First-principles data

Nb-Co-Cu compound Nb2Co3Cu (No. 166), neutral Co vacancy, 24-atom host supercell by r²SCAN+rVV10 (remark: doubtful: the cells may be in different spin or electronic states, so their differences needn't come from the stated change) -> density of states within about 0.4 eV of the Fermi level 0.992 states/eV per atom, net spin moment of the cell 20.36 μB
Sc2Pd9Te (P4/mmm) by DFT (PBEsol) -> density of states within about 0.4 eV of the Fermi level 0.633 states/eV per atom, shear modulus (Hill average) 61.57 GPa, Young's modulus (Hill average) 164.7 GPa, elastic constant C11 229.0 GPa, elastic constant C12 138.2 GPa, elastic constant C13 141.6 GPa
SrRuO3 (I4/mcm) by BEEF-vdW -> density of states within about 0.4 eV of the Fermi level 0.450 states/eV per atom, spin polarisation near the Fermi level -27.92 %, largest spin moment on one atom 1.343 μB [experimental value: SrRuO3 (perovskite, Pnma): ordered moment 1.4 μB (for Ru, neutron diffraction)]
TaVMn2Ir2Al2 (P-4m2), neutral Ir-on-V antisite, 32-atom cell by hybrid DFT (HSE06) -> density of states within about 0.4 eV of the Fermi level 0.024 states/eV per atom
Fe-Pt-Ni compound FePtNi5 (No. 160), Co dopant on a Ni site (site 3 of 5), 20% Co-doped by DFT (r2SCAN) -> density of states within about 0.4 eV of the Fermi level 0.986 states/eV per atom, spin polarisation near the Fermi level -70.96 %, net spin moment of the cell 7.869 μB, largest spin moment on one atom 2.914 μB
Cu3Au-type Ni3Sn, Y dopant on a Sn site, 1 in every 8 substituted by DFT (PBEsol) -> density of states within about 0.4 eV of the Fermi level 0.869 states/eV per atom
Ba2PtSi (barium platinum silicide) (No. 38) by OFR2 -> density of states within about 0.4 eV of the Fermi level 0.628 states/eV per atom
Y2Pd9Te (yttrium palladium telluride) (No. 123), Pt dopant on a Pd site (site 2 of 4), 1 in every 36 substituted by DFT (PBEsol) -> density of states within about 0.4 eV of the Fermi level 0.544 states/eV per atom
NbRh2Cu (P4/mmm), Li substituting for Cu, 1 in 8 by hybrid DFT (HSE06) -> density of states within about 0.4 eV of the Fermi level 0.194 states/eV per atom
Ti8N3O (No. 12), P dopant on a N site (site 1 of 2), 1 in every 9 substituted by hybrid DFT (HSE06) -> density of states within about 0.4 eV of the Fermi level 0.426 states/eV per atom
Ga3Al5N7As (No. 8) by revTPSS -> density of states within about 0.4 eV of the Fermi level 0.032 states/eV per atom
WAs2 (C2/m), Sc substituting for W, 1 in 12 by DFT (PBEsol) -> density of states within about 0.4 eV of the Fermi level 0.393 states/eV per atom
MnFe2Si (Fm-3m) by DFT (LDA) -> density of states within about 0.4 eV of the Fermi level 0.899 states/eV per atom, spin polarisation near the Fermi level 77.81 %, largest spin moment on one atom 2.331 μB
MoPt2-type WPt2 by AM05 -> density of states within about 0.4 eV of the Fermi level 0.522 states/eV per atom
ZnV2O4 (I41/amd), Ru substituting for V, 1 in 8 by DFT (r2SCAN) -> density of states within about 0.4 eV of the Fermi level 0.326 states/eV per atom, spin polarisation near the Fermi level 11.17 %, net spin moment of the cell 1.149 μB, largest spin moment on one atom 1.610 μB
ZrPtGe (zirconium platinum germanide) (No. 186), Ga dopant on a Ge site, 1 in every 12 substituted by DFT (r2SCAN) -> density of states within about 0.4 eV of the Fermi level 0.149 states/eV per atom
YRh2Bi2 (Pmmn) by HSEsol -> density of states within about 0.4 eV of the Fermi level 0.447 states/eV per atom
filled skutterudite CaFe4Sb12, neutral interstitial Ca, 34-atom host supercell by r²SCAN+rVV10 (remark: doubtful) -> density of states within about 0.4 eV of the Fermi level 0.376 states/eV per atom, spin polarisation near the Fermi level 6.98 %, net spin moment of the cell 0.853 μB, largest spin moment on one atom 1.181 μB
V-Fe-Pt compound V2Fe5Pt (No. 21) by DFT (PBEsol) (remark: doubtful) -> density of states within about 0.4 eV of the Fermi level 1.207 states/eV per atom, spin polarisation near the Fermi level -25.83 %, largest spin moment on one atom 1.930 μB
Hf8C4N (No. 166), O dopant on a C site (site 1 of 2), 1 in every 8 substituted by r²SCAN+D3(BJ)-ATM -> density of states within about 0.4 eV of the Fermi level 0.344 states/eV per atom
Sc2AgSi2 (scandium silver silicide) (No. 127), Er dopant on a Sc site, 1 in every 12 substituted by DFT (r2SCAN) -> density of states within about 0.4 eV of the Fermi level 0.488 states/eV per atom, spin polarisation near the Fermi level -9.87 %, net spin moment of the cell 3.038 μB, largest spin moment on one atom 2.940 μB
Ca-Mg-In compound Ca3Mg7In4 (No. 2) by DFT (PBEsol) -> density of states within about 0.4 eV of the Fermi level 0.477 states/eV per atom
Zr7Te (zirconium telluride) (No. 225), Br dopant on a Te site, 1 in every 4 substituted by DFT (r2SCAN) -> density of states within about 0.4 eV of the Fermi level 1.152 states/eV per atom
SnGe2 (Pmm2), In substituting for Sn (site 2 of 4), 1 in 8 by DFT (r2SCAN) -> density of states within about 0.4 eV of the Fermi level 0.093 states/eV per atom